Compound, Space group, Case, Functional, Remark, Result
BaZn2Al, R-3m, "(11-20) surface, 6.6 Å film", PBEsol, -, N(E) within ~0.2 eV of EF 0.610 states/eV per atom
ScAu8Ag2, -, "thin (100)-oriented layer, about 14 Å thick (on the ordered crystal's own axes), with Cu for the outermost Ag", PBEsol, doubtful, N(E) within ~0.2 eV of EF 0.293 states/eV per atom
Cu4As, "I4/m, No. 87", -, rev-vdW-DF2, -, N(E) within ~0.2 eV of EF 0.294 states/eV per atom
Heusler ScPd2Al(110) slab, -, 6.7 Å film, vdW-DF-cx, -, N(E) within ~0.2 eV of EF 0.675 states/eV per atom
Ni7Ge2Si(100) slab, "I4/mmm, No. 139", 7.2 Å film, HSE06, -, N(E) within ~0.2 eV of EF 0.405 states/eV per atom
NbPd, -, "thin (100)-oriented layer, about 9 Å thick (on the ordered crystal's own axes), with Ta for the outermost Nb", r2SCAN, -, N(E) within ~0.2 eV of EF 0.913 states/eV per atom
PdGaO2(11-20) slab, "R-3m, No. 166", 7.3 Å film, HSE06, -, N(E) within ~0.2 eV of EF 0.062 states/eV per atom
Sr2Cu, I4/mmm, "(110) surface, 8.0 Å film", r2SCAN+D3(BJ), -, N(E) within ~0.2 eV of EF 0.962 states/eV per atom
Pt4Ni5(100) slab, "I4/mmm, No. 139", 7.8 Å film, PBEsol, -, N(E) within ~0.2 eV of EF 1.659 states/eV per atom; spin polarisation near the Fermi level -60.64 %; highest spin magnetic moment among all atomic sites 0.878 μB
Sr2Fe2OSe2F2, I4/mmm, "(100) surface, 6.0 Å film", r2SCAN, -, N(E) within ~0.2 eV of EF 0.103 states/eV per atom; spin polarisation near the Fermi level -91.56 %; highest spin magnetic moment among all atomic sites 3.605 μB
Sr3Al2Ge2(010) slab, "Immm, No. 71", 7.2 Å film, r2SCAN+rVV10, -, N(E) within ~0.2 eV of EF 0.569 states/eV per atom
Fe2Zr3Si4, -, "thin (010)-oriented layer, about 8 Å thick (on the ordered crystal's own axes)", r2SCAN, -, N(E) within ~0.2 eV of EF 0.497 states/eV per atom; spin polarisation near the Fermi level -8.62 %; highest spin magnetic moment among all atomic sites 2.650 μB
Zr6Al2P(10-10) slab, "P-62m, No. 189", 6.5 Å film, r2SCAN, -, N(E) within ~0.2 eV of EF 1.338 states/eV per atom
TiCo3Al2, P4/mmm, "(110) surface, 4.1 Å film", PBEsol, -, N(E) within ~0.2 eV of EF 1.148 states/eV per atom; spin polarisation near the Fermi level -29.18 %; highest spin magnetic moment among all atomic sites 0.371 μB
Ca3Ag2Ge4, C2/m, -, LDA, -, N(E) within ~0.2 eV of EF 0.388 states/eV per atom
BaMg2AgSi(100) slab, "I4mm, No. 107", 9.1 Å film, HSEsol, -, N(E) within ~0.2 eV of EF 0.387 states/eV per atom
Zr3Se2, "I4/mmm, No. 139", -, PBEsol, -, N(E) within ~0.2 eV of EF 0.450 states/eV per atom; VRH shear modulus G 51.57 GPa; polycrystalline Young's modulus (Hill) 125.7 GPa; second-order elastic constant C11 184.6 GPa; second-order elastic constant C12 108.8 GPa; second-order elastic constant C13 43.48 GPa
TiMo8, "C2/m, No. 12", -, TASK, -, N(E) within ~0.2 eV of EF 0.509 states/eV per atom
Mg4CuZn(100) slab, "I422, No. 97", 13.1 Å film, PBEsol, -, N(E) within ~0.2 eV of EF 0.428 states/eV per atom
Ta8Mo, I4/mmm, "(100) surface, 14.7 Å film", r2SCAN+rVV10+SOC, -, N(E) within ~0.2 eV of EF 0.889 states/eV per atom
HfMnIrRh, F-43m, -, r2SCAN-L, -, N(E) within ~0.2 eV of EF 0.351 states/eV per atom; mean Fermi velocity ⟨vF⟩ 3.887 10⁵ m/s; spin polarisation near the Fermi level -7.51 %; highest spin magnetic moment among all atomic sites 3.935 μB
PdZrWSe6, "Cm, No. 8", -, rev-vdW-DF2, -, N(E) within ~0.2 eV of EF 0.243 states/eV per atom
La2Cu2GeSn(11-20) slab, "P-6m2, No. 187", 8.8 Å film, vdW-DF3-opt1, doubtful, N(E) within ~0.2 eV of EF 0.512 states/eV per atom
Sc4TiN4, I4/m, "(100) surface, 13.9 Å film", HSE06, -, N(E) within ~0.2 eV of EF 0.323 states/eV per atom